Computed values

Q: What does DFT-PBEsol give for a (001)-oriented surface of tetragonal FeScGe (No. 139) (slab thickness = 12.5 Å)?
A: The average nearest-neighbor distance ⟨d_NN⟩ is 2.497 Å, the film thickness t from the outermost nuclear positions is 9.734 Å and the smallest interatomic separation is 2.420 Å.

Q: What does DFT-PBEsol give for a (0001)-oriented film of Ru₂Mo (~13 Å thick, outermost Ru replaced by Co)?
A: The average nearest-neighbor distance ⟨d_NN⟩ is 2.534 Å, the out-of-plane distance between the outermost atoms is 10.37 Å and the nearest-neighbor distance between a substituted site and the rest of the film is 2.481 Å.

Q: What does DFT-r2SCAN give for a (111)-oriented surface of cubic Al₂Y₆N (No. 225) (slab thickness = 5.5 Å)?
A: The average nearest-neighbor distance ⟨d_NN⟩ is 2.566 Å, the film thickness t from the outermost nuclear positions is 2.869 Å and the smallest interatomic separation is 2.380 Å.

Q: What does DFT-r2SCAN give for a (010)-oriented surface of monoclinic Sn₂CdPbTe₄ (No. 12) (slab thickness = 8.8 Å)?
A: The average nearest-neighbor distance ⟨d_NN⟩ is 2.934 Å, the film thickness t from the outermost nuclear positions is 7.471 Å and the smallest interatomic separation is 2.852 Å.

Q: What does DFT-PBEsol give for a (100)-oriented surface of orthorhombic Fe₂UCSi (No. 63) (slab thickness = 5.5 Å) (remark: doubtful)?
A: The average nearest-neighbor distance ⟨d_NN⟩ is 2.006 Å, the film thickness t from the outermost nuclear positions is 3.830 Å and the smallest interatomic separation is 1.729 Å.

Q: What does DFT-r2SCAN give for the (110) surface of Mg4In3Ga (P4/mmm) (4.5 Å film)?
A: The average nearest-neighbor distance ⟨d_NN⟩ is 3.023 Å, the film thickness t from the outermost nuclear positions is 2.304 Å and the smallest interatomic separation is 2.833 Å.

Task: estimate the DFT-r2SCAN result for a (11-20)-oriented surface of hexagonal BiSnAu₂ (No. 187) (slab thickness = 4.5 Å).
Answer: average nearest-neighbor distance ⟨d_NN⟩ 2.729 Å, film thickness t from the outermost nuclear positions 2.897 Å and smallest interatomic separation 2.700 Å

Q: What does DFT-r2SCAN give for the (110) surface of MgZr2Rh (P4mm) (6.8 Å film)?
A: The average nearest-neighbor distance ⟨d_NN⟩ is 2.784 Å, the film thickness t from the outermost nuclear positions is 4.595 Å and the smallest interatomic separation is 2.610 Å.

Q: What does DFT-PBEsol give for a (11-20)-oriented film of AlCu₂Ca (~10 Å thick, outermost Al replaced by Si)?
A: The average nearest-neighbor distance ⟨d_NN⟩ is 2.531 Å, the out-of-plane distance between the outermost atoms is 8.260 Å and the nearest-neighbor distance between a substituted site and the rest of the film is 2.356 Å.

Task: estimate the DFT-r2SCAN result for a (100)-oriented surface of orthorhombic Pt₂FeZr₅ (No. 55) (slab thickness = 7.2 Å).
Answer: average nearest-neighbor distance ⟨d_NN⟩ 2.507 Å, film thickness t from the outermost nuclear positions 5.903 Å and smallest interatomic separation 2.258 Å

Q: What does DFT-PBEsol give for a (11-20)-oriented film of Y₂C (~7 Å thick, outermost Y replaced by Sc)?
A: The average nearest-neighbor distance ⟨d_NN⟩ is 2.193 Å, the out-of-plane distance between the outermost atoms is 4.906 Å and the nearest-neighbor distance between a substituted site and the rest of the film is 2.145 Å.

Q: What does DFT-r2SCAN give for the (10-10) surface of MnPtF6 (R-3) (7.6 Å film) (remark: not the ground state)?
A: The average nearest-neighbor distance ⟨d_NN⟩ is 1.895 Å, the film thickness t from the outermost nuclear positions is 8.506 Å and the smallest interatomic separation is 1.722 Å.